Relaxed structures from a DFT study of these cases:
- N on O's site near the interface of amorphous HfO2 on amorphous InGaZn4O7
- N on O's site with added H near the interface of amorphous HfO2 on amorphous InGaZn4O7

They can include metastable forms and reference structures, such as a clean host or a free molecule. Learned potentials proposed many of the starting structures, and made any amorphous part.

A periodic cell (Ga11HHf40In11NO156Zn44, charge +6), relaxed in r2SCAN:
264
Lattice="11 0 0 0 11 0 0 0 26.5684" pbc="T T T"
O 4.418 8.54 0.216
In 2.386 2.575 0.537
O 10.936 7.039 0.622
O 2.814 6.45 0.753
O 9.719 9.456 0.771
Zn 0.183 10.811 0.798
Zn 7.309 7.105 1.13
O 6.834 9.037 1.126
O 1.351 4.238 1.189
Zn 5.765 1.708 1.257
O 6.19 5.487 1.369
Zn 2.774 8.383 1.397
In 8.151 10.633 1.461
O 1.747 9.946 1.631
O 5.028 10.926 1.59
Zn 4.45 6.014 1.887
O 10.233 0.929 2.088
Zn 10.176 8.056 2.099
Zn 3.228 0.009 2.244
O 2.449 1.887 2.567
O 5.351 3.045 2.575
O 8.739 3.809 2.565
Zn 1.715 5.445 2.554
Zn 5.453 9.157 2.59
O 7.494 1.072 2.843
Zn 6.798 4.264 2.761
O 8.585 7.03 2.781
O 4.188 7.72 2.852
Ga 9.045 2.074 2.966
Zn 0.739 1.382 3.303
O 3.437 5.218 3.478
O 0.352 6.117 3.778
In 3.788 3.03 3.888
In 9.233 5.334 3.879
O 10.199 9.053 3.894
Zn 5.943 0.462 4.072
Zn 8.171 8.406 4.125
O 6.671 9.617 4.066
O 3.997 10.674 4.051
Ga 3.567 6.909 4.448
O 10.091 1.853 4.517
O 2.117 8.286 4.466
O 7.233 4.864 4.646
Ga 0.368 7.803 4.698
Zn 10.243 10.837 4.885
Ga 2.668 9.986 5.023
O 1.282 0.312 5.074
O 5.208 1.96 5.167
O 2.33 3.275 5.448
Zn 1.065 4.914 5.419
Zn 6.536 3.298 5.566
O 10.132 4.686 5.746
O 4.904 7.409 5.723
O 7.709 7.716 5.921
Zn 6.1 9.033 5.906
O 2.565 6.032 6.007
Zn 6.461 6.109 6.043
Zn 9.651 2.782 6.233
Ga 1.617 1.748 6.29
O 10.62 7.63 6.322
O 9.096 10.627 6.364
O 5.332 4.48 6.764
O 3.079 9.469 6.751
Zn 4.869 1.083 6.922
O 7.826 2.433 6.927
Zn 9.08 8.818 6.861
O 6.219 10.723 6.86
Zn 3.426 4.516 6.961
Zn 3.373 7.595 6.963
Ga 7.817 0.555 7.305
O 0.255 2.418 7.253
In 9.62 6.097 7.286
O 2.927 1.117 7.482
O 7.662 5.502 7.776
Ga 2.488 10.387 8.201
In 6.52 3.839 8.436
O 1.366 7.69 8.439
O 5.308 2.099 8.614
O 9.062 7.9 8.617
O 0.696 10.451 8.607
O 2.577 4.089 8.746
Zn 0.564 3.604 8.761
O 3.296 6.864 8.817
O 10.632 5.269 8.873
O 8.238 0.23 9.092
O 6.086 8.395 9.121
Zn 3.373 2.333 9.16
N 1.983 6.972 9.162
In 7.255 6.765 9.393
O 3.53 9.959 9.622
Ga 0.595 0.805 9.872
O 5.606 5.342 9.937
In 10.232 9.081 9.851
O 10.586 2.327 9.985
Zn 4.406 8.3 10.036
In 6.926 9.932 10.206
Zn 8.58 1.695 10.365
O 7.394 3.329 10.433
In 3.479 5.165 10.445
O 2.292 1.332 10.497
Zn 5.717 1.867 10.508
Ga 10.359 6 10.512
O 4.253 3.072 11.012
O 8.498 6.226 10.967
O 0.152 7.563 10.996
O 10.789 10.663 11.063
O 6.717 0.604 11.373
O 8.504 9.137 11.361
Zn 5.872 4.225 11.558
O 3.734 7.16 11.556
In 3.512 10.828 11.555
Zn 8.536 4.406 11.738
O 10.541 4.621 11.744
O 5.211 9.417 11.726
H 1.03 10.108 11.726
Zn 10.805 2.676 11.944
Zn 1.865 7.836 11.902
Zn 2.692 2.694 12.225
O 2.333 4.743 12.18
O 9.095 1.711 12.347
O 1.836 9.795 12.254
Zn 9.29 10.723 12.311
Zn 8.317 7.569 12.559
Ga 4.958 7.951 12.814
O 1.075 1.85 13.092
Zn 6.243 0.022 13.201
Zn 0.619 5.484 13.168
O 4.287 0.605 13.347
O 5.229 4.318 13.324
O 6.517 7.134 13.358
O 8.272 4.244 13.619
O 1.439 7.212 13.662
Zn 3.449 4.999 13.822
Zn 0.924 0.005 13.947
O 9.514 6.776 13.887
O 10.174 10.024 13.878
O 6.639 1.853 14.01
Ga 8.366 2.419 13.964
O 3.082 3.017 14.247
Zn 6.605 5.24 14.174
Zn 10.758 8.195 14.286
O 7.173 9.721 14.304
O 4.409 8.412 14.532
O 0.002 4.363 14.681
Hf 4.931 2.401 14.851
Zn 3.994 10.421 14.97
Hf 1.224 2.794 15.056
O 2.117 9.873 15.052
O 9.391 1.588 15.23
Hf 9.348 5.367 15.405
Hf 2.466 7.779 15.437
Hf 8.786 10.435 15.439
O 3.086 5.846 15.503
Hf 6.579 8.005 15.545
O 7.362 6.074 15.71
O 0.968 1.034 15.786
O 4.745 0.854 16.135
O 5.166 3.912 16.118
O 0.581 7.776 16.087
O 8.223 3.859 16.222
O 8.442 8.481 16.202
O 7.578 0.551 16.611
O 10.357 9.995 16.576
O 2.028 3.448 16.762
O 5.791 9.246 16.905
O 5.364 6.67 16.991
Hf 1.368 10.409 17.035
O 9.806 6.098 17.217
O 2.902 8.816 17.196
Hf 8.815 2.177 17.263
Hf 3.483 4.818 17.292
Hf 6.695 4.821 17.477
Hf 10.126 8.113 17.511
Hf 5.908 0.198 17.757
O 10.311 3.56 17.954
O 2.1 0.827 18.148
Hf 4.52 8.021 18.195
O 10.218 1.041 18.279
O 7.338 2.984 18.39
Hf 0.998 2.419 18.491
O 3.052 6.394 18.518
O 5.006 4.4 18.594
O 0.412 9.402 18.652
O 7.729 5.947 18.847
O 8.801 8.723 18.998
O 4.832 9.942 18.998
O 7.553 0.391 19.088
O 2.473 3.88 19.128
O 5.161 1.553 19.245
Hf 9.681 5.168 19.211
O 0.304 6.871 19.403
Hf 9.398 10.704 19.628
O 5.625 7.476 19.877
Hf 4.243 3.253 20.126
Hf 1.857 5.646 20.196
Hf 7.697 7.644 20.305
O 0.708 1.867 20.402
Hf 7.301 2.072 20.41
O 8.772 3.696 20.421
O 0.188 4.45 20.417
Hf 1.067 8.753 20.436
Hf 4.403 0.006 20.604
O 2.456 10.275 20.598
O 9.088 1.221 20.936
O 9.042 6.376 21.033
O 2.633 7.512 21.045
O 5.961 3.51 21.124
O 10.905 10.329 21.064
O 3.374 1.698 21.183
O 3.44 4.819 21.364
O 8.385 9.565 21.376
O 6.219 0.55 21.473
Hf 10.255 2.856 21.489
Hf 4.712 7.409 21.74
Hf 1.599 0.712 21.822
O 4.782 9.465 21.914
O 10.98 7.957 22.106
O 6.766 7.958 22.204
O 1.237 5.754 22.419
O 1.345 2.932 22.685
O 5.709 5.918 22.727
Hf 6.681 10.009 22.673
O 7.687 2.485 22.786
Hf 10.003 6.093 22.78
Hf 9.976 9.857 22.879
Hf 6.414 4.072 23.037
O 1.534 9.658 23.007
O 10.859 0.951 23.081
O 10.139 4.013 23.146
Hf 2.626 4.33 23.208
Hf 1.674 7.608 23.369
O 3.716 7.502 23.506
O 2.644 0.799 23.638
O 4.519 3.408 23.553
O 8.129 5.413 23.658
O 8.984 7.985 23.723
O 8.306 10.738 23.74
Hf 7.032 7.091 24.168
O 5.745 0.573 24.276
Hf 0.304 2.443 24.523
Hf 7.705 1.474 24.58
Hf 4.118 1.714 24.628
O 0.057 6.75 24.572
O 6.162 8.94 24.593
O 2.453 5.709 24.786
O 10.748 9.739 24.857
Hf 1.833 10.381 24.91
O 2.281 3.08 25.04
Zn 8.934 4.097 24.961
O 6.923 3.433 25.094
O 9.433 2.071 25.243
O 2.13 8.415 25.295
O 5.564 6.098 25.354
Hf 3.864 7.122 25.508
O 10.788 4.19 25.615
Hf 9.876 8.079 25.661
O 3.657 10.974 25.8
O 8.148 7.105 25.974
O 1.033 1.032 26.057
Hf 0.983 5.603 26.238
Hf 5.513 10.131 26.152
Zn 5.755 4.36 26.32
O 7.063 0.649 26.521
O 4.492 2.655 26.498

A periodic cell (Ga11HHf40In11NO156Zn44, charge +4), relaxed in r2SCAN:
264
Lattice="11 0 0 0 11 0 0 0 26.5684" pbc="T T T"
O 4.443 8.526 0.19
In 2.429 2.579 0.551
O 10.941 7.021 0.607
O 2.851 6.426 0.689
O 9.729 9.433 0.764
Zn 0.181 10.808 0.815
Zn 7.301 7.115 1.137
O 6.833 9.05 1.119
O 1.367 4.238 1.182
Zn 5.79 1.685 1.322
O 6.178 5.496 1.346
Zn 2.803 8.35 1.399
O 1.779 9.928 1.526
In 8.171 10.626 1.482
O 5.004 10.915 1.555
Zn 4.425 5.97 1.899
O 10.17 0.911 2.072
Zn 10.176 8.025 2.105
Zn 3.21 0.002 2.248
O 5.289 3.091 2.532
O 8.705 3.815 2.548
O 2.419 1.87 2.563
Zn 1.652 5.357 2.632
Zn 5.442 9.169 2.598
O 7.432 1.091 2.819
Zn 6.762 4.274 2.763
O 8.56 7.033 2.762
O 4.184 7.709 2.831
Ga 8.998 2.081 2.966
Zn 0.696 1.418 3.315
O 3.409 5.219 3.478
O 0.303 6.125 3.777
In 3.77 3.021 3.905
In 9.194 5.333 3.89
O 10.19 9.048 3.881
O 3.994 10.639 4.034
Zn 8.178 8.399 4.135
O 6.673 9.61 4.057
Zn 5.953 0.434 4.163
Ga 3.543 6.917 4.446
O 2.099 8.291 4.431
O 10.062 1.851 4.502
O 7.191 4.875 4.633
Ga 0.355 7.803 4.711
Zn 10.241 10.825 4.89
Ga 2.656 9.981 5.024
O 1.269 0.308 5.069
O 5.194 1.959 5.164
O 2.308 3.27 5.463
Zn 1.035 4.901 5.451
Zn 6.521 3.305 5.577
O 4.875 7.409 5.724
O 10.106 4.681 5.758
O 7.694 7.718 5.924
Zn 6.084 9.012 5.911
O 2.537 6.037 5.998
Zn 6.438 6.11 6.053
Zn 9.634 2.781 6.235
Ga 1.601 1.738 6.303
O 10.623 7.653 6.344
O 9.076 10.623 6.352
O 3.063 9.45 6.747
O 5.313 4.48 6.769
O 6.205 10.74 6.796
Zn 4.847 1.091 6.933
O 7.807 2.437 6.926
Zn 9.064 8.819 6.876
Zn 3.404 4.513 6.958
Zn 3.334 7.568 6.989
Ga 7.802 0.559 7.291
O 0.228 2.393 7.267
In 9.617 6.103 7.294
O 2.911 1.101 7.491
O 7.65 5.506 7.774
Ga 2.465 10.364 8.198
In 6.511 3.838 8.44
O 1.36 7.8 8.533
O 5.294 2.091 8.623
O 9.051 7.9 8.633
O 0.669 10.474 8.585
Zn 0.549 3.612 8.75
O 2.557 4.085 8.749
O 3.293 6.883 8.849
O 10.625 5.279 8.894
O 8.226 0.237 9.075
O 6.076 8.409 9.12
Zn 3.358 2.333 9.158
N 1.972 7.053 9.264
In 7.238 6.766 9.393
O 3.501 9.958 9.633
Ga 0.577 0.826 9.849
In 10.273 9.074 9.827
O 5.599 5.343 9.95
O 10.555 2.339 9.988
Zn 4.39 8.299 10.016
In 6.942 9.932 10.2
Zn 8.565 1.701 10.355
In 3.466 5.182 10.418
O 2.265 1.355 10.507
Zn 5.704 1.842 10.509
O 7.385 3.328 10.453
Ga 10.344 6.01 10.527
O 4.246 3.065 11.025
O 8.481 6.225 10.983
O 0.104 7.573 11.073
O 10.807 10.665 11.055
O 6.76 0.614 11.378
O 8.512 9.145 11.37
In 3.512 10.856 11.549
Zn 5.849 4.213 11.558
O 3.745 7.177 11.585
Zn 8.527 4.398 11.733
H 1.039 10.126 11.724
O 10.536 4.629 11.763
O 5.221 9.454 11.752
Zn 10.806 2.682 11.932
Zn 1.87 7.843 11.876
Zn 2.675 2.71 12.211
O 2.341 4.759 12.19
O 1.839 9.813 12.268
Zn 9.301 10.726 12.289
O 9.11 1.712 12.359
Zn 8.326 7.573 12.542
Ga 4.962 7.972 12.813
O 1.068 1.865 13.105
Zn 6.245 0.011 13.178
Zn 0.644 5.488 13.156
O 4.292 0.622 13.369
O 5.245 4.296 13.352
O 6.519 7.151 13.374
O 8.293 4.247 13.635
O 1.448 7.229 13.661
Zn 3.465 5.003 13.817
Zn 0.94 0.008 13.928
O 9.5 6.794 13.909
O 10.179 10.037 13.88
O 6.655 1.84 14.032
Ga 8.375 2.417 13.954
Zn 6.626 5.256 14.148
O 3.08 3.025 14.256
Zn 10.767 8.204 14.256
O 7.165 9.727 14.325
O 4.416 8.42 14.547
O 0.021 4.385 14.695
Hf 4.936 2.4 14.838
Zn 4.007 10.43 14.968
Hf 1.226 2.8 15.055
O 2.128 9.887 15.059
O 9.394 1.6 15.242
Hf 9.354 5.37 15.396
Hf 2.472 7.785 15.424
Hf 8.788 10.444 15.429
O 3.09 5.852 15.508
Hf 6.585 8.008 15.538
O 7.362 6.076 15.713
O 0.969 1.041 15.792
O 4.755 0.86 16.147
O 5.161 3.9 16.136
O 0.587 7.805 16.084
O 8.227 3.871 16.241
O 8.448 8.489 16.204
O 7.588 0.55 16.621
O 10.351 10.013 16.584
O 2.032 3.449 16.77
O 5.799 9.241 16.913
O 5.367 6.662 16.996
Hf 1.367 10.409 17.026
O 9.817 6.105 17.214
O 2.902 8.811 17.199
Hf 8.82 2.181 17.262
Hf 3.494 4.811 17.288
Hf 6.698 4.821 17.471
Hf 10.123 8.121 17.496
Hf 5.913 0.195 17.754
O 10.322 3.563 17.945
O 2.1 0.821 18.151
Hf 4.521 8.019 18.19
O 10.22 1.051 18.291
O 7.338 2.974 18.393
Hf 1.004 2.418 18.493
O 3.061 6.386 18.521
O 5.014 4.403 18.607
O 0.41 9.4 18.65
O 7.738 5.942 18.846
O 8.807 8.719 18.997
O 4.828 9.942 18.996
O 7.556 0.381 19.096
O 2.487 3.869 19.132
O 5.162 1.549 19.245
Hf 9.694 5.167 19.204
O 0.318 6.865 19.41
Hf 9.405 10.7 19.63
O 5.638 7.482 19.867
Hf 4.256 3.249 20.129
Hf 1.869 5.638 20.194
Hf 7.707 7.64 20.303
O 0.724 1.86 20.407
Hf 7.312 2.07 20.412
O 8.788 3.689 20.411
O 0.204 4.434 20.396
Hf 1.075 8.745 20.429
Hf 4.411 0.004 20.604
O 2.464 10.27 20.6
O 9.098 1.217 20.937
O 9.056 6.374 21.026
O 2.649 7.512 21.031
O 5.972 3.502 21.127
O 10.917 10.325 21.064
O 3.386 1.692 21.198
O 3.452 4.815 21.362
O 8.399 9.563 21.373
O 6.227 0.549 21.468
Hf 10.267 2.85 21.492
Hf 4.725 7.406 21.73
Hf 1.606 0.702 21.829
O 4.793 9.465 21.911
O 10.997 7.959 22.1
O 6.777 7.961 22.197
O 1.246 5.752 22.397
O 1.347 2.933 22.69
O 5.732 5.91 22.686
Hf 6.693 10.011 22.675
O 7.698 2.485 22.783
Hf 10.014 6.098 22.78
Hf 9.991 9.854 22.882
Hf 6.427 4.069 23.046
O 1.551 9.658 23.016
O 10.857 0.955 23.067
O 10.14 4.034 23.12
Hf 2.637 4.324 23.206
Hf 1.691 7.6 23.365
O 4.53 3.403 23.545
O 3.734 7.497 23.49
O 2.616 0.814 23.659
O 8.14 5.413 23.659
O 8.996 7.983 23.715
O 8.322 10.742 23.732
Hf 7.045 7.092 24.162
O 5.764 0.577 24.255
Hf 0.342 2.417 24.537
Hf 7.717 1.47 24.594
Hf 4.13 1.705 24.625
O 0.067 6.747 24.562
O 6.184 8.942 24.578
O 2.457 5.714 24.747
Zn 8.97 4.09 24.94
O 10.756 9.73 24.853
Hf 1.849 10.363 24.933
O 2.311 3.085 25.047
O 6.942 3.428 25.09
O 9.455 2.076 25.229
O 5.58 6.069 25.31
O 2.143 8.391 25.283
Hf 3.89 7.108 25.499
O 10.832 4.181 25.587
Hf 9.883 8.072 25.667
O 3.681 10.95 25.764
O 8.146 7.114 25.968
O 1.041 1.025 26.053
Hf 1.016 5.606 26.236
Hf 5.535 10.127 26.159
Zn 5.777 4.342 26.334
O 7.094 0.631 26.51
O 4.522 2.622 26.481

A periodic cell (Ga11HHf40In11NO156Zn44, charge +6), relaxed in HSE06:
264
Lattice="11 0 0 0 11 0 0 0 26.5684" pbc="T T T"
O 4.398 8.541 0.186
In 2.351 2.581 0.519
O 10.925 7.049 0.611
O 2.805 6.444 0.72
O 9.688 9.468 0.782
Zn 0.17 10.818 0.807
Zn 7.301 7.089 1.122
O 6.802 9.018 1.115
Zn 5.722 1.707 1.22
O 1.339 4.245 1.163
O 6.17 5.476 1.368
Zn 2.757 8.383 1.356
In 8.096 10.608 1.44
O 1.748 9.951 1.604
O 5.019 10.92 1.569
Zn 4.432 6.026 1.875
O 10.315 0.995 2.079
Zn 10.148 8.054 2.097
Zn 3.219 0.019 2.235
O 2.47 1.91 2.547
Zn 1.702 5.429 2.543
O 5.382 3.009 2.586
O 8.746 3.794 2.587
Zn 5.425 9.158 2.587
O 7.55 1.026 2.847
Zn 6.806 4.256 2.752
O 8.579 7.016 2.793
O 4.149 7.72 2.837
Ga 9.076 2.056 2.952
Zn 0.771 1.403 3.325
O 3.428 5.209 3.462
O 0.345 6.107 3.772
In 3.803 3.026 3.87
In 9.227 5.323 3.883
O 10.195 9.043 3.902
O 6.655 9.61 4.047
O 3.987 10.663 4.035
Zn 5.953 0.469 4.06
Zn 8.159 8.397 4.133
Ga 3.554 6.899 4.433
O 10.091 1.836 4.522
O 2.104 8.277 4.5
O 7.23 4.865 4.64
Ga 0.355 7.788 4.697
Zn 10.24 10.835 4.905
Ga 2.667 9.984 5.021
O 1.294 0.317 5.08
O 5.212 1.97 5.157
O 2.344 3.257 5.424
Zn 1.065 4.891 5.408
Zn 6.548 3.301 5.586
O 10.126 4.685 5.74
O 4.88 7.404 5.702
O 7.676 7.734 5.93
Zn 6.082 9.04 5.887
O 2.561 6.01 5.993
Zn 6.455 6.117 6.028
Zn 9.663 2.772 6.228
Ga 1.638 1.747 6.294
O 10.589 7.595 6.307
O 9.104 10.611 6.392
O 3.084 9.483 6.749
O 5.35 4.491 6.778
O 6.221 10.733 6.84
Zn 4.883 1.101 6.918
O 7.837 2.426 6.924
Zn 3.331 7.6 6.928
Zn 9.071 8.795 6.873
Zn 3.44 4.523 6.963
O 0.281 2.44 7.24
Ga 7.817 0.552 7.304
In 9.638 6.072 7.299
O 2.939 1.122 7.492
O 7.683 5.504 7.798
Ga 2.517 10.392 8.211
O 1.398 7.635 8.422
In 6.517 3.864 8.451
O 5.322 2.124 8.607
O 9.094 7.891 8.636
O 0.733 10.435 8.634
Zn 0.585 3.595 8.769
O 2.603 4.094 8.764
O 3.317 6.867 8.802
O 10.642 5.253 8.878
O 8.21 0.25 9.096
Zn 3.391 2.334 9.178
N 2.046 6.967 9.155
O 6.132 8.392 9.171
In 7.284 6.764 9.402
O 3.559 9.963 9.628
Ga 0.63 0.782 9.897
O 5.618 5.343 9.949
In 10.262 9.058 9.869
O 10.625 2.303 9.991
Zn 4.436 8.306 10.051
In 6.96 9.932 10.229
Zn 8.614 1.709 10.347
O 7.406 3.331 10.436
O 2.323 1.316 10.516
Zn 5.756 1.865 10.482
In 3.5 5.154 10.463
Ga 10.373 5.991 10.51
O 4.278 3.065 11.017
O 8.516 6.221 10.97
O 0.185 7.541 10.978
O 10.804 10.642 11.067
O 6.707 0.589 11.38
O 8.528 9.128 11.367
Zn 5.877 4.21 11.568
O 3.756 7.151 11.562
In 3.525 10.809 11.566
Zn 8.564 4.401 11.741
O 10.56 4.616 11.739
O 5.213 9.414 11.745
H 1.051 10.092 11.738
Zn 1.884 7.824 11.917
Zn 10.817 2.667 11.95
Zn 2.724 2.69 12.247
O 2.355 4.741 12.185
O 9.101 1.71 12.341
O 1.856 9.783 12.253
Zn 9.312 10.716 12.316
Zn 8.325 7.558 12.568
Ga 4.967 7.952 12.825
O 1.089 1.857 13.103
Zn 6.237 0.03 13.209
Zn 0.618 5.482 13.178
O 4.28 0.606 13.35
O 5.242 4.324 13.336
O 6.524 7.144 13.373
O 8.276 4.238 13.618
O 1.44 7.21 13.673
Zn 3.463 4.997 13.837
O 9.524 6.767 13.899
O 10.171 10.027 13.897
Zn 0.916 0.015 13.968
O 6.639 1.857 14.015
Ga 8.363 2.415 13.953
Zn 6.621 5.245 14.179
O 3.092 3.018 14.266
Zn 10.757 8.194 14.306
O 7.174 9.734 14.324
O 4.407 8.411 14.536
O 0.001 4.356 14.687
Hf 4.94 2.406 14.863
Zn 3.993 10.427 14.977
Hf 1.231 2.799 15.064
O 2.118 9.883 15.062
O 9.367 1.589 15.233
Hf 9.348 5.363 15.418
Hf 2.469 7.787 15.44
O 3.082 5.855 15.515
Hf 8.784 10.443 15.458
Hf 6.588 8.013 15.557
O 7.37 6.083 15.719
O 0.954 1.043 15.79
O 4.755 0.858 16.14
O 5.162 3.918 16.128
O 0.589 7.8 16.099
O 8.207 3.871 16.23
O 8.452 8.488 16.206
O 7.582 0.552 16.637
O 10.355 10.006 16.596
O 2.02 3.457 16.768
O 5.801 9.248 16.92
O 5.372 6.676 16.995
Hf 1.365 10.413 17.039
O 9.816 6.108 17.219
O 2.913 8.82 17.191
Hf 8.806 2.19 17.265
Hf 3.479 4.821 17.297
Hf 6.686 4.828 17.482
Hf 10.131 8.123 17.519
Hf 5.907 0.201 17.769
O 10.304 3.567 17.932
O 2.079 0.841 18.145
Hf 4.525 8.028 18.193
O 10.195 1.059 18.296
O 7.329 2.985 18.392
Hf 0.983 2.432 18.495
O 3.055 6.399 18.523
O 4.999 4.403 18.598
O 0.428 9.396 18.65
O 7.731 5.958 18.846
O 8.81 8.732 19.007
O 4.82 9.95 18.999
O 7.536 0.393 19.111
O 2.476 3.885 19.119
Hf 9.675 5.172 19.206
O 5.152 1.554 19.253
O 0.305 6.877 19.413
Hf 9.382 10.718 19.641
O 5.628 7.49 19.879
Hf 4.232 3.253 20.125
Hf 1.855 5.651 20.189
Hf 7.7 7.647 20.302
O 0.699 1.862 20.401
Hf 7.29 2.079 20.42
O 8.773 3.699 20.407
O 0.195 4.435 20.376
Hf 1.06 8.756 20.44
Hf 4.396 0.012 20.606
O 2.452 10.273 20.61
O 9.079 1.234 20.948
O 9.043 6.376 21.024
O 5.948 3.519 21.121
O 2.622 7.51 21.053
O 10.895 10.329 21.063
O 3.363 1.698 21.18
O 3.415 4.805 21.362
O 8.381 9.571 21.379
O 6.205 0.555 21.477
Hf 10.255 2.867 21.473
Hf 4.713 7.425 21.739
Hf 1.587 0.71 21.818
O 4.786 9.469 21.91
O 10.969 7.96 22.108
O 6.766 7.959 22.198
O 1.213 5.751 22.406
O 1.314 2.924 22.681
O 5.696 5.931 22.731
Hf 6.681 10.01 22.666
O 7.653 2.492 22.782
Hf 9.989 6.102 22.779
Hf 9.974 9.861 22.882
Hf 6.391 4.08 23.033
O 1.51 9.655 23.004
O 10.857 0.933 23.09
O 10.118 4.026 23.121
Hf 2.599 4.322 23.197
Hf 1.663 7.602 23.356
O 4.496 3.414 23.548
O 3.704 7.516 23.495
O 2.635 0.795 23.629
O 8.113 5.42 23.652
O 8.976 7.992 23.726
O 8.297 10.746 23.735
Hf 7.027 7.097 24.166
O 5.731 0.581 24.278
Hf 0.289 2.434 24.518
Hf 7.682 1.479 24.567
Hf 4.097 1.719 24.622
O 0.043 6.758 24.567
O 6.16 8.947 24.577
O 2.435 5.717 24.757
Zn 8.927 4.097 24.939
O 10.74 9.742 24.867
Hf 1.822 10.38 24.899
O 2.268 3.081 25.022
O 6.899 3.433 25.081
O 9.41 2.091 25.223
O 2.116 8.411 25.278
O 5.554 6.111 25.351
Hf 3.848 7.122 25.485
O 10.79 4.196 25.588
Hf 9.866 8.086 25.66
O 3.646 10.977 25.782
O 1.028 1.037 26.041
O 8.144 7.106 25.969
Hf 5.494 10.129 26.136
Hf 0.971 5.614 26.217
Zn 5.743 4.371 26.304
O 7.045 0.647 26.511
O 4.452 2.662 26.493
